r2SCAN meta-GGA gives AgCd6SrZn3 (#187) a volume of 21.4 Å³ per atom. RPA@r²SCAN predicts that HfIr3WZr (#160) has an energy of formation of -0.63 eV per atom. DD-RSH-CAM predicts that a Pb-on-Sn substitution (PbSn) in Ca6OSn2 (#225) (1/8 substitution) has a theoretical widest gap near the Fermi level of 0.593 eV and a theoretical gap between filled and empty levels of 0.593 eV. DFT (PBEsol) gives the (10-11) surface of VCo6Ge6 (P6/mmm) (3.7 Å film) a density of states within about 0.2 eV of the Fermi level of 1.222 states/eV per atom, a spin polarisation near the Fermi level of -19.37 % and a largest spin moment on one atom of 1.782 μB.